{"formula": "FePt2Co", "sg": "P4/mmm", "case": "point defect Mn_{Fe}, sublattice concentration 1/8", "xc": "SevenNet-l3i5 (machine-learned potential)", "substitution energy [eV]": 0.33}
{"formula": "SrSnF4", "sg": "R-3m", "case": "point defect H_{F} (next to 3 Sn and 1 Sr), sublattice concentration 1/16", "xc": "PBEsol+D3(BJ)", "remark": "doubtful: it includes the strain energy of another functional's geometry", "substitution energy [eV]": 4.68}
{"formula": "Mo5B2Si", "sg": "Fmmm", "case": "point defect Zn_{Si}, sublattice concentration 1/4", "xc": "r2SCAN meta-GGA", "remark": "doubtful: it includes the strain energy of another functional's geometry", "substitution energy [eV]": 1.47}
{"formula": "Hg2Zn2S3Se", "sg": "P3m1", "case": "point defect Cd_{Zn} (site 1 of 4), sublattice concentration 1/12", "xc": "PET-OMat-S+D3(BJ) (machine-learned potential)", "substitution energy [eV]": 0.10}
{"formula": "Ga6P5N", "sg": "Cm", "case": "point defect Cd_{Ga} (site 2 of 4), sublattice concentration 1/18", "xc": "PET-OMAD-S (machine-learned potential)", "substitution energy [eV]": 0.65}
{"formula": "magnesium chromite (MgCr2O4)", "sg": "I41/amd", "case": "point defect Cl_{O}, sublattice concentration 1/16", "xc": "DFT (PBEsol)", "substitution energy [eV]": 4.31}
{"formula": "SnGe2Si5", "sg": "P3m1", "case": "point defect Sb_{Ge} (next to 1 Ge and 3 Si), sublattice concentration 1/8", "xc": "DFT-LDA", "remark": "doubtful: it includes the strain energy of another functional's geometry", "substitution energy [eV]": 0.78}
{"formula": "β-BaZrP2O8", "case": "point defect Si_{P}, sublattice concentration 1/6", "xc": "DFT (PBE)", "remark": "doubtful: it includes the strain energy of another functional's geometry", "substitution energy [eV]": 1.13}